1. cubic HfTiMoNi in F-43m, No. 216: DFT (PBEsol) bulk modulus B 175 GPa
2. cubic Nb6IrAl in Pm-3, No. 200: PET-OMat-S (machine-learned potential) bulk modulus B 177 GPa